Calculated properties

r2SCAN molecular dynamics run on SiO2, Si recoil, α-quartz type, PKA coordinated by 4 O, 180-atom supercell, 0 K, recoil direction [0.5 0.5 -1 -0.51], 36° from the direction to a bonded neighbor, impact parameter 0.7 Å with the O atom 3.4 Å ahead (remark: this method missed its lab check in oxides; from the kinematics of one head-on collision with a free atom) finished: minimum Xe ion energy to give the threshold recoil (for any lasting damage) = 64.4 eV, minimum electron energy to give the threshold recoil (for any lasting damage) = 355 keV
LC-ωPBE-D3(BJ)/SMD//B3LYP-D4 run on solution-phase oxidation by HO2⁻ of the Si–Si linkage in SiH(SiH3)F–SiH3 (a cluster mimicking silicon, with water as solvent), 3 extra explicit H2O, [etchant] = 1 M, multistep oxidation pathway (remark: this method missed its lab check; rough, as its top isn't a saddle) finished: Gibbs energy barrier at 25 °C (largest rise from the reactants or any minimum reached first, even off the path) = 49.1 kJ/mol, log10 of the Eyring rate per bond in s⁻¹ (25 °C, 1 mol/L of etchant) = 4.2
r2SCAN+rVV10 run on ZrCl4 adsorbed on bare β-Si3N4(0001), coverage 0.67 per nm², intact (remark: the surface is metastable, as it has a lower form) finished: net Bader charge on the adsorbate = -0.43 e, vacuum level shift on adsorption = 0.14 eV
DFT (r2SCAN) run on Al replacing N in the TiN(001) / a-Al2O3 / TiN(001) stack, mixed Al/Ti site (1 Al, 5 Ti), 1.8 Å from the electrode's outermost plane at interface 1, 8.6×10¹³ cm⁻² (remark: one site in one model; the defect moves or rebonds away from this site; includes a wider rearrangement of the stack; only its sign was checked against measurements) finished: shift of the electron barrier (positive if the effective work function rises) = -0.33 eV
DFT (r2SCAN) run on Si in Fd-3m, Ni on Si's site at the Lomer edge dislocation, Burgers vector 1/2⟨110⟩, line along ⟨110⟩, glide plane (001), core structure: 5/7 ring, one defect per 15.4 Å of line (remark: this method missed its lab check; the crystal between the cell's cores is strongly sheared) finished: binding energy to the dislocation (positive if they attract, Fermi level 0.21 eV above the valence band) = 1.10 eV, binding energy to the dislocation (positive if they attract, Fermi level 0.54 eV above the valence band) = 1.07 eV
binary-encounter-Bethe (BEB) theory on Hartree-Fock orbitals with an ωB97M-V threshold run on gaseous Ta(OH)3, name: trihydroxotantalum (remark: not checked against measurements; Hartree-Fock's electronic state may differ from DFT's) finished: peak total electron-impact ionization cross section = 10.6 Å², electron energy at the peak of the ionization cross section = 78 eV
PBEsol on rescaled r2SCAN geometries run on additional O atom in a-Ti35Al15N50, in one cell, at the most stable site, with nearby atoms Al 1.81, Ti 1.96, Ti 2.22, Ti 2.31 Å away, without zero-point energy (remark: not checked against measurements; a learned potential made the glass) finished: solution energy at the most stable site (per atom, from triplet O2 gas) = -5.00 eV
DFT (r2SCAN) run on NiAl in Pm-3m, P bound to the Al vacancy, P adjacent to 8 Ni and 6 Al (remark: rough, from a coarse k-mesh) finished: relaxation volume = -1.7 Å³
r2SCAN+rVV10 run on polar orthorhombic (Pca21) ZrO2 with Ba on 3.12% of the cation sites and compensating vacancies on 1.56% of the O sites, (111) thin film, in-plane biaxial strain -3%, one Zr31BaO63 quasirandom supercell, homogeneous ferroelectric switching along the Pbcm path in which O²⁻ penetrates the cation planes finished: mean travel of the anions relative to the cations = 0.611 Å, effective charge of an anion over its travel = -2.03 e
ωB97M-V//r2SCAN+rVV10 run on hydroxylated monoclinic ZrO2(-111), with 4.5 bridging OH per nm², reaction O-H* + HfCp(NMe2)3 → O-Hf(C5H5)(NMe2)2* + HNMe2 (HfCp(NMe2)3 = (cyclopentadienyl)tris(dimethylamido)hafnium), 1.33 nm² cell (remark: r2SCAN+rVV10 missed its lab check on barriers) finished: transition-state energy (relative to the separated reactants) = -1.38 eV
LAK on r2SCAN geometries run on amorphous multicomponent oxide with In, Ga and Zn cations in a mole ratio of 3:2:1, O atom (bonded to 2 Ga and 2 Zn; 3.95 Å from the defect) at an O vacancy (charge 0; the missing O was bonded to 2 In and 2 Ga; nearest metals In at 1.9 Å, Ga at 2.2 Å, In at 2.3 Å, Ga at 2.4 Å and In at 2.9 Å) (remark: such values missed their lab check; a learned potential made the glass) finished: quadrupole coupling C_Q of ¹⁷O = 2.11 MHz
r2SCAN-D4/SMD//B3LYP-D4 run on aqueous cleavage of the Si-O bond of SiF2-O in the ring SiF2O(SiH2O)3 (a cluster model of SiO2) by water (helped by H3PO4), 3 additional explicit water molecules, 1 M etchant, associative mechanism (remark: this method missed its lab check) finished: Gibbs energy of the reactant complex relative to the separated reactants (25 °C) = 18.8 kJ/mol, Gibbs energy of the first transition state relative to the separated reactants (Si-O forms, 25 °C) = 47.1 kJ/mol, Gibbs energy of the first intermediate relative to the separated reactants (adduct, 25 °C) = 26.8 kJ/mol, Gibbs energy of the second transition state relative to the separated reactants (2 H transfers, 25 °C) = 34.3 kJ/mol, Gibbs energy of the second intermediate relative to the separated reactants (adduct, 25 °C) = 23.5 kJ/mol, Gibbs energy of the third transition state relative to the separated reactants (Si-O breaks and 2 H transfers, 25 °C) = 40.2 kJ/mol
LAK on r2SCAN geometries run on amorphous multicomponent oxide with In, Ga and Zn cations in a mole ratio of 4:2:3, O atom (bonded to 1 In and 3 Zn; 2.43 Å from the defect) at an O vacancy holding one H (charge +1; as H on metal; the missing O was bonded to 3 In; nearest metals In at 2.0 Å, In at 2.5 Å, Zn at 2.8 Å, In at 2.9 Å and In at 3.3 Å) (remark: such values missed their lab check; a learned potential made the glass) finished: quadrupole coupling C_Q of ¹⁷O = 3.18 MHz
LDA on r2SCAN+rVV10 geometries run on a shorted capacitor of polar (Pca21) Hf0.5Zr0.5O2 (001) between Si-ended CoSi2(001) electrodes, 10 cation planes thick, ordered alloy, fluorite-type CoSi2 strained to fit the film, abrupt single-domain model, polarization counted from cubic fluorite (remark: not checked against measurements; the electrode is strained by up to 5.1%) finished: out-of-plane electric field in the film (negative if it opposes the polarization) = -0.1 MV/cm
optB88-vdW//r2SCAN+rVV10 run on OH-terminated amorphous HfO2 (6.7 OH nm⁻²), reaction O-H* + HfCl4 → O-HfCl3* + HCl at a full inhibitor layer of hexanethiol (bound by HexSH + OH* → C6H13S* + H2O; 4.2 per nm²), slab cell with a surface area of 1.19 nm² (remark: not checked against measurements; from a constrained structure, not a true saddle; one patch of a glass that a learned potential made; the true top may be higher) finished: transition-state energy (relative to the separated reactants) = 0.45 eV, activation barrier (from the adsorbed state) = 1.10 eV, shift of the transition-state energy by the inhibitor (inhibited less uninhibited surface, each at its best site) = 1.95 eV
RPBE on r2SCAN+rVV10 geometries run on single Na atom on freestanding 1H-WSe2 monolayer with one Se vacancy in the top Se layer (remark: not checked against measurements) finished: barrier to pass through the sheet from where it lands (from above) = 6.32 eV, barrier to pass through the sheet from where it lands (from below) = 5.71 eV
r2SCAN ΔSCF on r2SCAN+rVV10 geometries run on clean AlN(10-10) surface, N atom (in C6H18HfN3; bonded to 2 C and Hf, and to Al of the surface; one of 2 alike) of the adsorbed product of the step Hf(NMe2)4 → Hf(NMe2)3* + NMe2*, at a coverage of 1.08/nm² (remark: not checked against measurements; the product may have lower forms) finished: core-level N 1s binding-energy shift (relative to N bonded to 2 C and Hf in gaseous Hf(NMe2)4) = 0.68 eV, initial-state part of the N 1s shift (relative to N bonded to 2 C and Hf in gaseous Hf(NMe2)4) = 1.73 eV, final-state (screening) part of the N 1s shift (relative to N bonded to 2 C and Hf in gaseous Hf(NMe2)4) = -1.05 eV
ωB97M-V/C-PCM//B3LYP-D4 run on the aqueous cleavage of the Si-N bond of Si(NHSiH3)3-NH2 (a cluster model of silicon nitride) by water, 3 further explicit waters, in pure water, associative path (remark: this method missed its lab check; the change with temperature is unreliable; ωB97M-V's Si-N barriers are far below those from measured etch rates) finished: log10 of the Eyring rate per bond in s⁻¹ (80 °C, in pure water) = -2.6, log10 of the Eyring rate per bond in s⁻¹ (160 °C, in pure water) = -1.4
B2GP-PLYP-D3(BJ)//ωB97X-D3(BJ) run on gas-phase dissociative electron attachment e⁻ + MeNHNH2 → CH3NHNH⁻ + H, parent molecule: methylhydrazine (remark: not checked against measurements) finished: thermochemical threshold energy at 0 K = 3.49 eV
HSE06 on r2SCAN+rVV10 geometries run on freestanding anatase (I41/amd) TiO2 (001) slab with 3 cation layers, unpassivated (remark: not checked against measurements; the k-mesh can miss a band edge) finished: ionisation energy (mean of both faces) = 7.51 eV, electron affinity (mean of both faces) = 3.82 eV, computed band gap (counting any surface states) = 3.69 eV
harmonic transition-state theory on rev-vdW-DF2 run on dissociation of Mo(NH)F4* into MoF4* and NH* on Mo/N-terminated β-Mo2N(001) (remark: this method missed its lab check on barriers) finished: log10 of the forward rate constant in s⁻¹ (200 °C) = -3.0, log10 of the forward rate constant in s⁻¹ (300 °C) = -0.2, log10 of the forward rate constant in s⁻¹ (400 °C) = 1.8, log10 of the backward rate constant in s⁻¹ (300 °C, per site at unit coverages) = -1.4
ωB97X-D3(BJ) run on the transition state of the gas-phase oxidative addition WCp2 + H2 → WH2Cp2, triplet path finished: H-H distance (breaking bond) = 0.86 Å, H-H Mayer bond order (breaking bond) = 0.62, W-H distance (shorter forming bond) = 1.94 Å, W-H Mayer bond order (shorter forming bond) = 0.33, W-H distance (longer forming bond) = 1.95 Å, W-H Mayer bond order (longer forming bond) = 0.33
a collision-limit estimate on PBE0-D3(BJ) run on the gas-phase reaction SiH2(NMe2)2 → SiH(NMe2)2 + H (remark: not checked against measurements) finished: log10 of an upper bound on the high-pressure rate constant in s⁻¹ (200 °C) = -23.1, log10 of an upper bound on the high-pressure rate constant in s⁻¹ (300 °C) = -16.1, log10 of an upper bound on the high-pressure rate constant in s⁻¹ (400 °C) = -11.1
DFT (r2SCAN) run on amorphous multicomponent oxide with In, Ga and Zn cations in a mole ratio of 1:1:4, nearest metal to an H on metal at interstitial H (charge -1) (remark: such values missed their lab check; a learned potential made the glass; some sites include a lasting rearrangement of the glass; most sites probably have a lower form) finished: size of the quadrupole coupling C_Q of ⁷¹Ga (highest of 4 sites where that is Ga) = 29.0 MHz, scatter (1σ) of the size of the quadrupole coupling C_Q of ⁷¹Ga (over 4 sites where that is Ga) = 3.8 MHz
HSE06 on r2SCAN geometries run on amorphous InGaZnO4, O atom (bonded to 4 Zn at 1.91 to 2.07 Å), defect-free, quenched sample 6 (remark: such values missed their lab check; a learned potential made the glass) finished: quadrupole coupling C_Q of ¹⁷O = 2.83 MHz
PBE0-D3(BJ) on r2SCAN+rVV10 geometries run on porous organosilicate glass (SiCOH) with two methyl groups to three Si (modelled as Si27C18O45H54), one triplet O2 molecule, at one cell's bottleneck, centred 3 Å from the nearest atom of the undisturbed glass, closest contact O to H 2.84 Å (remark: not checked against measurements; the glass is a bond-switching model; the search can miss sites where the gas takes an electron or reacts; a lower path may be missing; the top is approximate, as no saddle converged) finished: barrier to permeation (highest point of the easiest path through the glass, relative to the free gas) = -0.12 eV, barrier to diffusion (highest point of the easiest path through the glass, relative to the lowest site) = 0.02 eV
HSE06 on r2SCAN+rVV10 geometries run on a 4-layer stack of MoS2 in AbA BcB AbA BaB stacking, sites lettered from the bottom, anions in capitals (remark: not checked against measurements) finished: share of the conduction band minimum on layer 1 from the bottom = 0.00 %, share of the conduction band minimum on layer 2 from the bottom = 0.00 %, share of the conduction band minimum on layer 3 from the bottom = 100 %, share of the conduction band minimum on layer 4 from the bottom = 0.00 %
HSE06 on r2SCAN+rVV10 geometries run on free-standing Hf0.5Zr0.5O2 slab (parent phase: polar orthorhombic Pca21, orientation: (001), cation layers: 3), c-axis polarization, alternating hafnium and zirconium planes, uncovered surfaces (remark: this method missed its lab check; it may have no barrier to the lower form; only metastable; the k-mesh can miss a band edge) finished: ionisation energy (from the bulk band edge, polarization's positive face) = 6.97 eV, ionisation energy (from the bulk band edge, polarization's negative face) = 9.55 eV
B2GP-PLYP-D3(BJ)//ωB97X-D3(BJ) run on the gas-phase ion-pair formation e⁻ + Ni(OAc)2 → Ni(OAc)⁺ + OAc⁻ + e⁻ (remark: not checked against measurements; a ground state's spin is unsure) finished: thermochemical threshold energy at 0 K = 8.97 eV
RPBE + defect scattering theory run on Al3Zr in Pm-3m, interstitial C (C_{i}) (remark: not checked against measurements) finished: residual resistivity in the dilute limit = 10.0 μΩ cm per at.%
hybrid DFT (HSE06) run on m-ZrO2 (space group P21/c) with substitutional Al at 12.5% and Ge at 6.25% of cation sites plus charge-compensating vacancies at 3.12% of O sites, 0 GPa, Zr26Al4Ge2O62 quasirandom supercell, single configuration (remark: not checked against measurements) finished: computed band gap (counting any defect levels) = 5.16 eV
HSE06 on r2SCAN+rVV10 geometries run on O-deficient orthorhombic Pca2_1 HfO2 with uncompensated vacancies on 1.56% of the O sites, (111) film at 0% biaxial strain, Hf32O63 cell, lowest unconstrained path found for polarization reversal in 32 formula units finished: computed band gap (at the transition state) = 2.80 eV